1. Sr2CaLaIr (P4/mmm), substitutional Au on the Ir site, sublattice concentration 1/6: MS0 density of states within about 0.4 eV of the Fermi level 0.813 states/eV per atom
2. Y2Cu2Ga (C2/m), neutral native Y interstitial, cell size N_atoms = 35: SOGGA density of states within about 0.4 eV of the Fermi level 0.774 states/eV per atom
3. Fe2Ge (I4/mmm), (110) surface, 10.8 Å film: HISS (remark: doubtful: the cells may be in different spin or electronic states, so their differences needn't come from the stated change) net magnetic moment 1.99 μB per atom
4. Co7Pt (Immm): GGA-PBEsol density of states within about 0.4 eV of the Fermi level 1.152 states/eV per atom, spin polarisation near the Fermi level -60.20 %, largest spin moment on one atom 1.794 μB
5. Mg2LaZn2 (I4/mmm): r2SCAN meta-GGA volume 23.0 Å³ per atom
6. Hf3Si2 (P4/mbm): r²SCAN+rVV10 density of states within about 0.4 eV of the Fermi level 0.613 states/eV per atom
7. ScRu4Sn6 (I-42m), (100) slab, 10.2 Å thin film: DFT-LDA (remark: doubtful: it includes the strain energy of another functional's geometry) surface energy 1.83 J/m²
8. Re3SnS4Te4 (R3m), As substituting for S (next to 3 Re), 1 in 16: GGA-PBEsol substitution energy 1.02 eV